Calculated properties

We ran r²SCAN molecular dynamics on the recoil ejection of Cl from the surface of initially bare amorphous HfO2, then with 0.8 HCl per nm² added (outermost Cl atom with 1 Cl-Hf bond to the surface, recoil along the outward surface normal, 1.19 nm² cell, 0 K) (remark: not checked against measurements; it probably comes clear as an ion, and the cost of making it neutral is counted; a learned potential made the glass) and found that its outward kinetic energy left to the Cl once it has escaped (estimated after a recoil of 6.135 eV) is 0.07 eV.